DFT results

## baddeleyite (zirconium dioxide), F<sub>i</sub>–F<sub>O</sub>, charge +1, spin 1/2, on the O site with 3 Zr at a mean 2.09 Å, about C1 symmetry, nucleus: Zr with 7 O at 2.06 to 2.27 Å, 2.16 Å from the atom with the most spin
HSE06 results
remark: the isotropic part is numerically unsure by about 3 MHz; the isotropic part lacks core polarization
⁹¹Zr hyperfine interaction tensor eigenvalue closest to zero: 9.67 MHz
⁹¹Zr hyperfine interaction tensor eigenvalue of second-largest magnitude: 10.8 MHz
largest-magnitude principal value of the ⁹¹Zr hyperfine tensor: 11.8 MHz